DFT results

Calculations on the (001) surface plane of rock-salt titanium nitride (Fm-3m) (8.4 Å thick film) with PET-OMat-S (machine-learned potential) yield a surface energy of 1.10 J/m².
With GGA-PBEsol, we obtain for the (010) surface of Ta2O5 (Pmmn) (13.0 Å film) a surface energy of 0.74 J/m².
Calculations on the (100) surface plane of TiCuAl4 intermetallic (P4/nmm) (8.1 Å thick film) with PET-OMAD-S (machine-learned potential) yield a surface energy of 0.72 J/m².
With PET-MAD-S 1.6 (machine-learned potential), we obtain for the (101) surface of tetragonal TlInTe2 (I4/mcm) (10.9 Å film) a surface energy of 0.37 J/m².